| Crystal | Space group | System | Theory | Remark | Substitution energy [eV] |
|---|---|---|---|---|---|
| tetragonal VRh6Ga | P4/mmm | Ag-for-Rh substitution (next to 8 Rh and 4 V), site fraction 1/24 | HSE06 | doubtful: it includes the strain energy of another functional's geometry | 1.59 |
| tetragonal Hf3ZrRh2 | P4mm | Ti-for-Hf substitution (next to 5 Hf, 4 Rh and 4 Zr), site fraction 1/12 | GAM | doubtful: it includes the strain energy of another functional's geometry | 0.21 |
| trigonal VPt3S8 | P-3m1 | Bi-for-Pt substitution (site 1 of 2), site fraction 1/9 | SevenNet-0 (machine-learned potential) | doubtful: it includes the strain energy of another functional's geometry | 0.66 |
| tetragonal TiNb2 | I4/mmm | Zr-for-Ti substitution, site fraction 1/9 | PBEsol | - | 0.11 |
| tetragonal InGa4BAs6 | P-4m2 | Al-for-In substitution, site fraction 1/4 | PET-OMAD-S (machine-learned potential) | - | -0.66 |
| monoclinic La2Te5 | P21/m | P-for-Te substitution (site 5 of 5), site fraction 1/20 | HSE06+D3(BJ) | - | 1.20 |
| clinopyroxene NaInGe2O6 | - | P-for-O substitution (2-fold site), site fraction 1/24 | PBEsol | - | 5.04 |
| Si2GeSn | Ama2 | P substituting for Ge, 1 in 8 | MS-B86bl | doubtful: it includes the strain energy of another functional's geometry | 0.47 |
| kyanite (Al2SiO5) | P-1 | W substituting for Al (site 1 of 4), 1 in 8 | LAK | doubtful: it includes the strain energy of another functional's geometry | 6.42 |
| Zr3Te | P4/mmm | S substituting for Te, 1 in 8 | r²SCAN | - | -0.17 |
| orthorhombic Sc2WBiO8 | Cmmm | S-for-O substitution (next to 2 Sc and 1 W), site fraction 1/16 | r²SCAN | - | 3.90 |
| stannite-type Cu2ZnGeTe4 | - | Sn-for-Zn substitution, site fraction 1/4 | r2SCAN+SOC | doubtful: it includes the strain energy of another functional's geometry | 1.54 |
| Zr3Ti2S10 | P-1 | P substituting for S (site 3 of 5), 1 in 20 | LDA | doubtful: it includes the strain energy of another functional's geometry | 2.45 |
| monoclinic Ba2GeSe4 | P21/m | Te-for-Se substitution (site 2 of 3), site fraction 1/16 | LDA | doubtful: it includes the strain energy of another functional's geometry | 0.56 |
| monoclinic Ca3Ni7Zn2 | C2/m | Cu-for-Zn substitution, site fraction 1/6 | optPBE-vdW | doubtful: it includes the strain energy of another functional's geometry | 0.37 |
| orthorhombic Sr2Ag4SbAs3 | C222 | Ge-for-As substitution (8-fold site), site fraction 1/9 | PET-MAD-S 1.6 (machine-learned potential) | - | 0.14 |